{"formula": "Ba2TaSnO6", "sg": "#166", "case": "superlattice with 2/2 periodicity", "xc": "DFT-LDA", "remark": "doubtful: it includes the strain energy of another functional's geometry", "formation energy from the elements [eV/atom]": -2.94}
{"formula": "Pb3CdTe2Se2", "sg": "#8", "case": "superlattice with 1/1 periodicity", "xc": "MACE-MPA-0 (machine-learned potential)", "formation energy from the elements [eV/atom]": -0.46}